Simulation summary

Q: What does the study of doping limits (r²SCAN+rVV10, against HSE06's band edges) give for SnO2 [P-3m1, no. 164]?
A: The n-type dopability limit below the conduction-band minimum (CBM) is -1.52 eV and the p-type doping limit relative to the valence band maximum is 1.68 eV.

Task: estimate the the study of adsorption in HSE06 (starting from r²SCAN+rVV10's structures) result for the (1 1 1) surface of fcc Cu.
Answer: HSE06-calculated hydrogen adsorption energy ΔE_H -0.27 eV, HSE06-calculated chlorine adsorption energy ΔE_Cl -1.01 eV and HSE06 adsorption energy difference ΔE_H* − ΔE_Cl* 0.74 eV